Computed values

phosphosilicate glass with one P to eight Si (modelled as Si32P4O74), one N2 molecule, at one cell's lowest site, centred 3.13 Å from the nearest atom of the undisturbed glass, closest contact N to O 3.08 Å, at rest by r2SCAN+rVV10 (remark: the glass is a bond-switching model) -> highest harmonic eigenfrequency of the guest with the glass immobilised 2490 cm-1, rigid-host harmonic frequency ω of guest mode 2 (in descending order of frequency) 110 cm-1, 3rd highest harmonic frequency of the guest (host atoms fixed) 100 cm-1, 4th highest harmonic vibrational wavenumber of the guest in the rigid glass 100 cm-1, 5th highest harmonic vibrational wavenumber of the guest in the rigid glass 80 cm-1, 6th highest harmonic vibrational wavenumber of the guest in the rigid glass 40 cm-1
gallium arsenide in F-43m, C on Ga's site at the As core of the 30° Shockley partial, Burgers vector 1/6⟨112⟩, line along ⟨110⟩, glide plane (111), core structure: glide set, with its core atoms paired along the line, one defect per 16.0 Å of line by r2SCAN (remark: not checked against measurements) -> ε(+1/0) − E_VBM,bulk at the core 0.31 eV, ε(0/-1) − E_VBM,bulk at the core 0.55 eV, (+1/0) transition level above the bulk valence band maximum for the defect in bulk material 0.85 eV